Simulation summary

atomic Cl on the Si-terminated TaSi2(10-12) surface, 1.0 Cl atoms/nm², most stable site
functional: rev-vdW-DF2
remark: a host atom moved far off its site
maximal displacement magnitude among host atoms: 1.40 Å
host deformation energy: 0.90 eV